Calculations on the S–vacancy complex (S_O–V_O) in β-Ga2O3 (O sites with 3 Ga ligands, mean bond length 1.91 Å, and 3 Ga ligands, mean bond length 1.91 Å, net spin moment 0 μB when the charge is +2 and 1 μB when it is +1, metastable geometry at charge +2) with HISS (remark: one charge is never the lowest (negative U); one vibration describes it poorly; from an extrapolated curve; such barriers missed their lab check, and real ones can be far lower) yield a classical activation energy for electron capture at charge +2, from the CC diagram of 0.03 eV and a Marcus electron-capture barrier, q = +2 of 0.02 eV.
With DFT-r2SCAN, we obtain for cleavage through a sheet of Mn on Ir sites in the (111) plane of Ir (Fm-3m, no. 225) (3.91 Mn atoms/nm² (1 per 4 primitive surface cells), charge-neutral supercell, cleaved between atomic layers 2.22 Å apart) an energy per unit area to pull the two halves far apart without relaxation of 5.090 J m-2.
With LDA on r2SCAN+rVV10 geometries, we obtain for a polar o-phase (Pca21) Hf0.5Zr0.5O2 (111) film with 6 layers of metal ions and vacuum on both sides (polar axis ∥ c, Hf–Zr alternating planes, 1×2 cell, 2(OH⁻ on +P face + H⁺ on −P face), 2 La on Hf and 1 V_O per 91 Å² cell, dopants away from both surfaces in the middle layers) (remark: not checked against measurements) a La dopant formation energy with hexagonal La2O3 as source and monoclinic HfO2 as sink of 0.634 eV per La.
With DFT-r2SCAN, we obtain for an O atom (bonded to 2 Ga and 1 Zn; 2.54 Å from the defect) at an O vacancy holding one H (charge -1; as H on metal; the missing O was bonded to 2 Ga and 1 Zn; nearest metals Ga at 1.3 Å, Ga at 1.7 Å, Zn at 2.1 Å, Ga at 3.0 Å and Ga at 3.5 Å) in a-InGaZnO (In:Ga:Zn = 1:4:1) (remark: not checked against measurements; a learned potential made the glass; metals trap two of the electrons, and in HSE06 such forms are almost never as stable as charge +1; without the cell's charged background, about 0.2 eV higher per unit of positive charge; with the core hole its sign may differ) an initial-state O 1s core-level shift (CLS) from the mean O binding energy in the defect-free film of -0.24 eV and an initial-state ΔBE(O 1s) vs. the same atom without the defect of 0.16 eV.
Calculations on an O atom (neighbours In at 2.08 Å (which has 3 O), In at 2.12 Å (5 O), In at 2.26 Å (5 O), In at 2.52 Å (6 O); 2.87 Å from the defect) at an O vacancy (charge 0; the missing O was bonded to 4 In; nearest metals In at 1.4 Å, In at 2.1 Å, In at 2.2 Å, In at 2.5 Å and In at 3.8 Å) in a-InGaZnO (In:Ga:Zn = 10:1:1) with r2SCAN with half a core hole (remark: such values missed their lab check; a learned potential made the glass; it may ionize in a larger cell) yield an O K-edge absorption onset shift relative to the same atom without the defect of -1.14 eV and a shift in the center of gravity of the O K-edge absorption relative to the same atom without the defect of -0.35 eV.
With r2SCAN+rVV10, we obtain for free-standing TiO2 in the rutile structure (P42/mnm, (110) slab, thickness = 6 cation layers) (2×1, no adsorbates, 1 La_Ti + 1 F_O / 38 Å², dopants in cation layer 2 counted from the surface) (remark: not checked against measurements) an average effective coordination number (ECN) of lanthanum atoms of 6.0, an average bond length d_avg at the La site of 2.380 Å, an average net Bader charge per La atom of 2.17 e, a mean count of cations coordinating F of 2, an average bond length d_avg at the F site of 2.100 Å and an average net Bader charge per F atom of -0.78 e.
Calculations on a Sb-on-Se substitution in zinc-blende ZnSe (charge -1, defect conc. 1E20 cm-3, w/o free-carrier scattering) with PBEsol (partly with r2SCAN force constants) + T-matrix and Boltzmann transport (remark: the same calculation in r2SCAN missed its lab check on dopants that give free carriers; the defect's scattering is probably a little low; the change in the bonds probably reaches beyond the atoms calculated) yield a mean phonon-defect scattering rate at 0.5 THz (force-constant perturbation only) of 0.015 ns⁻¹, a mean phonon-defect scattering rate at 1 THz (force-constant perturbation only) of 0.36 ns⁻¹, a mean phonon-defect scattering rate at 1.5 THz (force-constant perturbation only) of 9.1 ns⁻¹, a mean phonon-defect scattering rate at 2 THz (force-constant perturbation only) of 37 ns⁻¹ and a mean phonon-defect scattering rate at 3 THz (force-constant perturbation only) of 16 ns⁻¹.
With HSE06 at r2SCAN's lattice, we obtain for the P–vacancy complex (P_N–V_N) in wurtzite GaN (P63mc, no. 186) (charge 0, Cs symmetry, local vibrational mode: the 2nd highest of 3, mainly a stretch of Ga-P, in a phonon gap) (remark: its lab check passed, but had no case like this) a wave number within the harmonic approximation of 449 cm-1.